Simulation summary

| Formula | Symmetry | Functional | Remark | Onset of direct absorption at 1 per μm [eV] | Calculated onset above band gap [eV] | Onset of direct absorption at 10 per μm [eV] | Direct absorption at 589 nm [per μm] | Efficiency of an ideal solar cell 0.5 μm thick by direct absorption [%] |
|---|---|---|---|---|---|---|---|---|
| monoclinic CCrF₅O₃Sr₂ | P2₁/c, #14 | r²SCAN+U shifted to the HSE06 gap | - | 5.91 | 0.08 | 6.48 | 0.00 | 0.0 |
| monoclinic F₈Pb₂Tc | C2/m, #12 | r²SCAN shifted to the HSE06 gap | - | 4.49 | 0.29 | 5.98 | 0.00 | 0.0 |
| monoclinic Bi₂InO₆Y | P2₁/c, #14 | r²SCAN shifted to the HSE06 gap | - | 4.12 | 0.11 | 4.45 | 0.00 | 0.0 |
| monoclinic BLaO₁₂S₃ | C2/c, #15 | r²SCAN shifted to the HSE06 gap | - | 7.59 | 0.01 | 7.69 | 0.00 | 0.0 |
| rhombohedral F₆InNa₂Tl | R3, #146 | r²SCAN shifted to the HSE06 gap | - | 5.52 | 0.28 | 5.88 | 0.00 | 0.0 |
| monoclinic BrCl₂LiSr | P2₁/m, #11 | r²SCAN+rVV10 shifted to the HSE06 gap | - | 6.60 | 0.22 | 6.96 | 0.00 | 0.0 |
| LaScGe2O7 | C2 | r²SCAN shifted to the HSE06 gap | - | 5.91 | 0.14 | 6.63 | 0.00 | 0.0 |
| monoclinic B₃Na₂O₈Sb | P2₁/c, #14 | r²SCAN shifted to the HSE06 gap | - | 6.26 | 0.41 | 6.77 | 0.00 | 0.0 |
| ZnSbAsO6 | P-31c | r²SCAN shifted to the HSE06 gap | - | 4.04 | 0.21 | 5.62 | 0.00 | 0.0 |
| triclinic C₁₀H₂₄ClGaN₂O₂ | P1̄, #2 | r²SCAN+rVV10 shifted to the HSE06 gap | - | 6.58 | 0.24 | 7.00 | 0.00 | 0.0 |
| monoclinic DyRb₂S₄Y | P2/m, #10 | r²SCAN+rVV10 shifted to the HSE06 gap | 4f levels left out | 3.87 | 0.65 | 3.94 | 0.00 | 0.1 |
| orthorhombic MgSe₄Y₂ | Pnma, #62 | r²SCAN+rVV10 shifted to the HSE06 gap | - | 3.39 | 0.47 | 3.72 | 0.00 | 2.1 |